Simulation summary

P₂Te (C2/m) was studied in r2SCAN+rVV10, where its electrons per atom (filled shells, P 3p) equals 3.3, its band centre from the Fermi level (filled shells, P 3p) equals -4.17 eV, its electrons per atom (filled shells, Te 5s) equals 1.9, its band centre from the Fermi level (filled shells, Te 5s) equals -10.85 eV, its electrons per atom (filled shells, Te 5p) equals 4.0 and its band centre from the Fermi level (filled shells, Te 5p) equals -2.45 eV.
La₄NiBi₂ (I4/mmm) was studied in r2SCAN+rVV10, where its nearest neighbours (La–Ni) equals 2.53 Å and its nearest neighbours (La–Bi) equals 3.34 Å.
Within r2SCAN+U, MnCr₂TeO₈ (Cmmm) is found to have an elastic constant (C11) of 540 GPa, an elastic constant (C12) of 20.5 GPa, an elastic constant (C13) of 159 GPa, an elastic constant (C22) of 413 GPa, an elastic constant (C23) of 126 GPa and an elastic constant (C33) of 476 GPa.
C12H10CrO6 (P21) was studied in r2SCAN+rVV10, where its energy above hull equals 366 meV/atom, its cohesive energy equals 5.08 eV/atom and its density equals 1.69 g/cm³.
Within DFT (r2SCAN), Au7In3 (P-3c1) is found to have a calculated band gap of 0.00 eV.
KCdSeF (P6₃mc) was studied in r2SCAN+rVV10 shifted to the HSE06 gap, where its refractive index at 589 nm (across c) equals 2.25 and its refractive index at 589 nm (along c) equals 1.83.
Within r2SCAN+rVV10, ordered Cs₀.₄Li₀.₆Br (C2/m) is found to have an elastic constant (C11) of 31.3 GPa, an elastic constant (C12) of 16.3 GPa, an elastic constant (C13) of 12.9 GPa, an elastic constant (C22) of 27.4 GPa, an elastic constant (C23) of 9.1 GPa and an elastic constant (C33) of 30.0 GPa.
SmRhBi (Pnma) was studied in DFT (r2SCAN) (remark: metallic, and in good metals electrons carry most of the heat), where its electronic thermal conductivity by Wiedemann Franz at 300 K equals 11 W/(m K), its bulk over shear modulus equals 3.10, its longitudinal sound speed equals 3.65 km/s, its transverse sound speed equals 1.73 km/s, its mean sound speed equals 1.95 km/s, its Debye temperature equals 204 K and its minimum lattice thermal conductivity equals 0.49 W/(m K).
Cs2Cd2AsP (P4mm) was studied in r2SCAN+rVV10 shifted to the HSE06 gap, where its refractive index at long wavelengths equals 2.87, its electronic permittivity equals 8.21, its refractive index at 589 nm equals 3.30, its birefringence at long wavelengths equals 0.229, its birefringence at 589 nm equals 0.281 and its onset of direct absorption at 1 per μm equals 1.56 eV.
Within DFT (r2SCAN), ordered Mg₀.₇₅Zn₀.₂₅Pt₃ (P4/mmm) is found to have a shear modulus of 82.7 GPa, a Young's modulus of 220 GPa, a Poisson ratio of 0.33, a density of 17.1 g/cm³, a hydrostatic bulk modulus of 212 GPa and a universal anisotropy index of 0.61.
The 189Os Mössbauer spectrum of Sc2Os5B4 (Pbam) was studied in DFT (r2SCAN), where its mean isomer shift against a source of ¹⁸⁹Ir equals 0.27 mm/s.
Within DFT (r2SCAN), CrMnRuSb (F-43m) is found to have a net magnetic moment of 0.41 μB/atom.